Relaxed structures from a DFT study of a Si dangling bond (backed by three C) near the interface of nitrided SiO2 on the polar faces of 4H-SiC

They can include metastable forms and reference structures, such as a clean host or a free molecule. Learned potentials proposed many of the starting structures, and made any amorphous part.

A reaction's end (C83FH4N13O63Si122), relaxed in HSE06:
286
Lattice="11.0972 0 0 -0.4268 11.089 0 -0.4669 -0.38 26.8402" pbc="T T T"
C 7.987 0.706 0.538
C 2.027 2.066 0.708
C 6.336 6.523 0.729
C 3.283 7.297 0.681
C 0.199 7.949 0.668
C 10.127 2.942 0.798
N 5.004 1.382 0.924
C 1.211 5.064 0.861
N 8.37 8.792 0.884
N 5.403 9.572 0.866
N 2.447 10.254 0.94
N 10.541 10.974 0.895
N 7.093 3.612 0.968
N 4.191 4.29 0.97
N 9.244 5.828 1.005
Si 9.727 1.138 1.305
Si 6.679 1.907 1.346
Si 5.023 7.86 1.276
Si 1.987 8.555 1.324
Si 10.043 9.292 1.29
Si 7.1 10.013 1.251
Si 1.574 0.329 1.354
Si 3.757 2.595 1.36
Si 0.763 3.337 1.421
Si 8.772 4.14 1.429
Si 5.84 4.783 1.425
Si 2.942 5.522 1.42
Si 8.043 7.081 1.395
Si 4.136 10.763 1.36
Si -0.165 6.254 1.46
C 1.574 0.384 3.241
C 9.68 1.138 3.205
C 6.707 1.862 3.233
C 4.989 7.778 3.187
C 1.987 8.502 3.218
C 10.122 9.243 3.199
C 7.125 10.035 3.176
C 4.138 10.739 3.243
C 3.71 2.597 3.251
C 0.743 3.339 3.285
C 8.827 4.093 3.292
C 5.853 4.836 3.289
C 2.878 5.57 3.285
C -0.124 6.293 3.308
C 7.973 7.062 3.267
Si 6.694 8.304 3.847
Si 8.834 10.491 3.834
Si 6.272 0.146 3.867
Si 3.283 0.875 3.88
Si 0.296 1.609 3.873
Si 8.403 2.357 3.878
Si 5.423 3.096 3.885
Si 2.45 3.835 3.901
Si 10.543 4.566 3.91
Si 7.552 5.334 3.909
Si 4.579 6.069 3.892
Si 1.586 6.792 3.896
Si 9.684 7.543 3.892
Si 3.705 9.011 3.851
Si 0.718 9.744 3.861
C 8.831 10.485 5.737
C 6.271 0.143 5.765
C 3.285 0.879 5.771
C 0.296 1.612 5.762
C 8.408 2.356 5.768
C 5.428 3.1 5.771
C 2.443 3.84 5.781
C 10.544 4.574 5.786
C 7.552 5.33 5.786
C 4.576 6.069 5.776
C 1.583 6.796 5.782
C 9.682 7.543 5.775
C 6.69 8.288 5.753
C 3.706 9.009 5.755
C 0.722 9.741 5.755
Si 1.576 0.375 6.378
Si 9.685 1.114 6.373
Si 6.702 1.865 6.396
Si 3.724 2.606 6.391
Si 0.732 3.34 6.389
Si 8.828 4.09 6.386
Si 5.847 4.829 6.401
Si 2.872 5.569 6.395
Si -0.133 6.31 6.39
Si 7.973 7.056 6.398
Si 4.989 7.79 6.397
Si 2.003 8.519 6.402
Si 10.113 9.263 6.391
Si 7.124 10.004 6.386
Si 4.136 10.734 6.392
C 9.684 1.109 8.25
C 1.579 0.37 8.256
C 6.701 1.869 8.283
C 3.729 2.61 8.267
C 0.731 3.343 8.268
C 8.822 4.096 8.257
C 5.842 4.828 8.287
C 2.873 5.569 8.272
C -0.139 6.316 8.264
C 7.975 7.052 8.289
C 4.987 7.784 8.287
C 2 8.518 8.298
C 10.114 9.267 8.283
C 7.122 10.001 8.278
C 4.134 10.733 8.287
Si 10.087 2.844 8.839
Si -0.122 -0.099 8.91
Si 7.981 0.636 8.908
Si 4.992 1.373 8.914
Si 2.03 2.084 8.862
Si 7.125 3.6 8.911
Si 4.139 4.334 8.925
Si 1.158 5.103 8.865
Si 9.262 5.812 8.908
Si 6.267 6.553 8.92
Si 3.282 7.286 8.932
Si 0.286 8.028 8.927
Si 8.407 8.779 8.915
Si 5.414 9.502 8.921
Si 2.424 10.242 8.93
C 2.04 2.074 10.72
C 10.079 2.842 10.686
C 1.159 5.116 10.723
C -0.115 -0.09 10.813
C 7.982 0.641 10.803
C 4.986 1.373 10.806
C 7.132 3.605 10.803
C 4.141 4.336 10.831
C 9.265 5.809 10.808
C 6.269 6.552 10.813
C 3.273 7.277 10.836
C 0.272 8.025 10.834
C 8.409 8.787 10.806
C 5.407 9.491 10.818
C 2.417 10.236 10.838
Si 0.726 3.342 11.114
Si 9.703 1.151 11.408
Si 6.694 1.881 11.412
Si 3.699 2.608 11.435
Si 8.86 4.07 11.408
Si 7.984 7.056 11.411
Si 10.111 9.288 11.45
Si 7.113 10.007 11.423
Si 4.134 10.733 11.434
Si 1.584 0.402 11.476
Si 5.86 4.83 11.454
Si 2.838 5.548 11.464
Si -0.127 6.284 11.463
Si 4.979 7.758 11.464
Si 1.978 8.502 11.46
C 0.728 3.336 12.837
C 9.721 1.178 13.306
C 6.677 1.893 13.28
C 3.681 2.621 13.341
C 8.898 4.057 13.321
C 7.986 7.072 13.278
C 1.96 8.492 13.342
C 7.1 10.013 13.306
C 4.129 10.72 13.321
C 5.901 4.84 13.369
C 2.816 5.51 13.398
C -0.136 6.26 13.417
C 4.96 7.728 13.383
C 10.103 9.32 13.36
C 1.584 0.424 13.462
Si 6.247 0.169 13.914
Si 0.353 1.848 13.861
Si 8.4 2.367 13.892
Si 2.204 3.744 13.853
Si -0.38 4.388 13.865
Si 7.662 5.339 13.896
Si 9.668 7.59 13.929
Si 6.676 8.274 13.931
Si 3.677 8.992 13.901
Si 8.791 10.563 13.91
Si 3.328 0.897 13.974
Si 5.415 3.136 13.963
Si 4.544 5.968 14.031
Si 0.712 9.75 14.04
Si 1.561 6.741 14.055
C 0.727 3.306 15.15
O 8.389 2.2 15.531
O 7.987 5.435 15.504
O 3.468 8.963 15.518
O 8.522 10.739 15.548
O 3.63 0.981 15.595
N 9.499 7.783 15.649
O 6.564 8.255 15.561
N 6.29 0.433 15.653
N 5.366 3.114 15.723
O 4.518 5.665 15.665
N 1.629 6.808 15.833
N 0.729 9.435 15.785
H 7.317 8.603 16.043
Si 7.906 0.774 16.158
H 0.711 3.277 16.237
Si 5.045 1.478 16.258
Si 2.127 8.45 16.26
Si 8.998 6.312 16.405
Si 5.002 4.503 16.707
O 10.374 5.451 16.674
Si -0.612 8.778 16.671
Si 0.62 6.267 17.153
O 7.902 0.877 17.738
O 6.119 5.189 17.672
O 8.229 6.765 17.722
O 0.034 7.691 17.696
O 3.926 3.933 17.82
O 2.579 8.446 17.788
O 9.769 9.692 17.799
O 4.893 1.519 17.872
Si 6.874 6.353 18.492
O 1.163 5.667 18.581
Si 3.989 2.583 18.725
O 5.982 7.687 18.686
O 0.276 0.656 18.79
O 2.5 1.993 18.915
Si 7.617 0.389 19.241
Si 10.01 10.479 19.187
Si 2.467 8.865 19.327
O 6.029 10.345 19.295
O 2.065 10.43 19.356
Si 1.715 0.749 19.533
O 8.996 -0.245 19.742
Si 5.535 8.845 19.722
O 7.447 5.806 19.895
Si 0.688 6.387 19.997
O 3.946 8.792 19.953
O 7.418 1.734 20.11
O 10.146 6.217 20.087
O 1.428 7.848 20.057
O 4.604 2.742 20.2
O -0.385 9.836 20.539
Si 8.812 5.519 20.712
O 8.921 3.893 20.835
O 1.406 0.891 21.13
O 6.216 8.481 21.135
Si 7.909 2.714 21.31
O 1.175 5.678 21.372
F 4.652 5.675 21.436
Si 5.116 2.596 21.716
Si 0.203 10.708 21.799
O 6.53 3.387 21.861
H 5.405 5.66 21.984
O 5.464 1.067 22.15
O 7.614 10.446 22.131
O 8.56 6.129 22.182
O 8.634 1.858 22.481
Si 6.626 9.232 22.484
O 10.525 0.087 22.746
O 3.988 3.062 22.755
O 1.256 9.95 22.772
Si 8.97 0.355 22.98
Si 1.29 5.785 22.971
O 5.351 9.823 23.269
O 2.31 6.937 23.446
O 7.387 8.188 23.411
Si 5.295 0.245 23.532
O 1.848 4.376 23.495
Si 7.75 6.633 23.458
O 6.371 5.769 23.612
O -0.102 6.099 23.727
O 3.734 0.219 23.857
Si 3.189 3.664 24.005
Si 2.031 10.379 24.134
O 8.616 0.03 24.544
O 4.209 4.694 24.728
O 4.564 7.34 24.666
O 6.139 0.882 24.78
Si 5.277 5.894 24.806
O 8.63 6.515 24.781
Si 2.967 7.542 24.776
O 2.539 9.072 24.911
O 1.515 0.161 25.105
O 2.641 2.568 25.063
Si 10.124 6.045 25.086
O -0.051 2.176 25.209
O 8.275 2.372 25.348
Si 7.603 0.873 25.503
O 9.975 4.474 25.474
Si 1.428 1.674 25.672
Si 9.735 2.915 25.824
O 2.535 6.725 26.118
O -0.31 7.145 26.114
O 6.105 5.892 26.183
H 0.786 4.688 26.612
